When rhombohedral HfGeSi4N8 (space group R3m) (-2% biaxial strain in the (10-10) plane) is calculated with r²SCAN, the reciprocal of the direction-averaged inverse hole effective mass is 0.701 mₑ.